Simulation summary

PBE+D3(BJ) predicts that ordered FeS0.25Te0.75 (I4mm, no. 107) (at 6 gigapascals) has a volume change of -8.381 %.

PBE predicts that β-NaS (at 6 gigapascals) has a volume change of -15.12 %.

PBE predicts that ordered Hf0.5Zr0.25Ti0.25O2 (P-4m2, no. 115) (at 3 gigapascals) has a volume change of -1.752 %.

rev-vdW-DF2 predicts that Al2BrP (P-6m2, no. 187) (at 4 gigapascals) has a volume change of -9.826 %.

PBEsol gives Ti2Ag (I4/mmm) (at 4.5 GPa) a volume change of -3.340 %.

PBEsol predicts that AlLa2O6Ru (P4/mmm, no. 123) (at 3 gigapascals) has a volume change of -1.372 %.

r2SCAN predicts that BiNaO6Sn2 (P4mm, no. 99) (at 1.5 gigapascals) has a volume change of -1.000 %.

rev-vdW-DF2 predicts that Ga2Ge2O5 (P-3m1, no. 164) (at 1 gigapascals) has a volume change of -1.421 %.